First-principles data

- amorphous ternary oxide containing indium and zinc in a mole ratio of 5 to 1, In atom (bonded to 6 O; 3.58 Å from the defect) at interstitial H (charge -1; as H on metal; nearest metals In at 1.8 Å, In at 2.3 Å, In at 2.4 Å, In at 3.6 Å and In at 3.7 Å): r²SCAN (remark: such values missed their lab check, which had only other elements; a learned potential made the glass; usually not the lowest form at this charge; includes a lasting rearrangement of the glass) indium-115 quadrupolar coupling C_Q -157 MHz, electric field gradient asymmetry parameter 0.73
- In-Ga-Zn oxide (amorphous, 5:1:6 metal atomic ratio), In atom (bonded to 6 O; 3.77 Å from the defect) at interstitial H (charge -1; as H on metal; nearest metals In at 1.8 Å, In at 1.9 Å, In at 2.8 Å, Ga at 3.1 Å and In at 3.5 Å): r²SCAN (remark: such values missed their lab check, which had only other elements; a learned potential made the glass; usually not the lowest form at this charge; includes a lasting rearrangement of the glass) indium-115 quadrupolar coupling C_Q -189 MHz, electric field gradient asymmetry parameter 0.46
- amorphous In-Ga-Zn oxide (In:Ga:Zn = 10:1:1), In atom (bonded to 5 O at 2.02 to 2.15 Å), defect-free, quenched sample 7: LAK on r²SCAN geometries (remark: such values missed their lab check, which had only other elements; a learned potential made the glass) indium-115 quadrupolar coupling C_Q 268 MHz
- amorphous ternary oxide containing indium and gallium in a mole ratio of 2 to 1, In atom (bonded to 6 O; 3.45 Å from the defect) at an O vacancy (charge 0; the missing O was bonded to 3 In; nearest metals In at 1.6 Å, In at 1.9 Å, In at 2.3 Å, In at 3.3 Å and In at 3.5 Å): HSE06 on r²SCAN geometries (remark: such values missed their lab check, which had only other elements; a learned potential made the glass) indium-115 quadrupolar coupling C_Q 212 MHz